Calculated properties

the aqueous cleavage of the Si-Cl bond of SiH3-Cl by HF2⁻, 3 further explicit waters, etchant at 1 mol/L, associative path by PBE0-D3(BJ)/SMD//B3LYP-D4 (remark: this method missed its lab check; no saddle was found, so a constrained structure stands in for it) -> relative free energy of TS2 at 25 °C (Si-Cl cleavage, separated reactants taken as zero) -15.0 kJ/mol
amorphous InGaZnO4 with 6.9 OH per nm², band of the umbrella of CH3 bonded to Sn (2 modes per cell) at the reacting site after the step O-SnMe3* + H2O → O-SnMe2(OH)* + CH4 (earlier: SnMe4 binds at O-H and loses Me as CH4), 1.2 nm² cell by PBEsol (remark: not checked against measurements; one small patch, and a learned potential made the glass; another conformer than in r2SCAN+rVV10; the product may have lower forms) -> I<sub>IR</sub> per cell (E ⊥ surface) 1.5 km/mol
fragmentation of adsorbed CH<sub>2</sub>CHCH into C<sub>2</sub>H<sub>2</sub> and CH<sub>2</sub> adspecies on Al-terminated NiAl(100) by r²SCAN+rVV10//rev-vdW-DF2 (remark: not checked against measurements) -> ΔE<sub>rxn</sub> (species adsorbed separately) -0.37 eV
corundum (Al<sub>2</sub>O<sub>3</sub>), Mg<sub>Al</sub>-Ca<sub>Al</sub> associate, in its lowest form at each charge by r2SCAN (remark: not checked against measurements) -> acceptor level (0/-) above E<sub>v</sub> 0.15 eV, pressure coefficient of the (0/-1) charge transition level with respect to the valence band edge -10 meV/GPa, linear pressure coefficient of E<sub>CBM</sub> − ε(0/-1) 60 meV/GPa
added Nb atom in a-Ru<sub>80</sub>P<sub>20</sub>, relaxed from the largest voids, mean over sites by PBEsol on r²SCAN geometries (remark: the same calculation in r2SCAN missed its lab check; a learned potential made the glass; other atoms move most in some hops; single hops understate the barrier to diffusion) -> minimum single-hop barrier 1.57 eV
reaction Pt(CH3)2(CO)2* → Pt(CH2)(CH3)(CO)2* + H* on Si-terminated PtSi(011) (axes b < a < c) precovered with 2.5 H per nm², 1.58 nm² cell by harmonic transition-state theory on RPBE//rev-vdW-DF2 (remark: it may split as it lands; may be too fast, as any rise to the separated fragments isn't counted) -> log10 k<sub>f</sub>(200 °C) in s⁻¹ -1.9, log10 k<sub>f</sub>(300 °C) in s⁻¹ 0.6, log10 k<sub>f</sub>(400 °C) in s⁻¹ 2.4
bare Ta(110) surface, C atom (in C3H9Si; bonded to 3 H and Si) of reacted SiHMe3 (split into C3H9Si (on Ta) and H (on Ta)), coverage 0.81 per nm² by r²SCAN+rVV10 (remark: other products may be lower) -> shortest C–H bond length 1.09 Å, largest bond length d(C–H) 1.10 Å, r(C-Si) 1.89 Å, vertical offset Δz from the highest non-H atom of the pre-adsorption surface 3.6 Å
hydrogenated amorphous silicon, with 10% H (modelled as H12Si108), reaction Si-H + CH3OH → Si-OCH3 + H2 of one molecule with one Si-H bond, at one 1.5 Å bond picked as typical, with the attacked Si bonded to H at 1.50, Si at 2.38, Si at 2.39 and Si at 2.41 Å, and the leaving H to 1 Si by transition-state theory on r²SCAN+rVV10 (remark: not checked against measurements; a learned potential made the glass; no tunnelling or back reaction) -> log₁₀ A (pre-exponential factor A in s⁻¹, with zero-point correction, 25 °C) 13.7, log10(k/s⁻¹) at 400 °C, with the molecule already next to the bond -6.1, log₁₀ A (pre-exponential factor A in s⁻¹, with zero-point correction, 400 °C) 12.6, log10(k/s⁻¹) at 900 °C, with the molecule already next to the bond 1.5, log₁₀ A (pre-exponential factor A in s⁻¹, with zero-point correction, 900 °C) 12.2